DFT results

r²SCAN with semicore states run on melt-quenched amorphous InGaZnO4 (quench rate 3 K/ps), O atom (bonded to 1 In and 2 Ga at 1.87 to 2.07 Å), melt-quench model no. 5, without defects (remark: such values missed their lab check; a learned potential made the glass) finished: NQCC C_Q for ¹⁷O = 5.25 MHz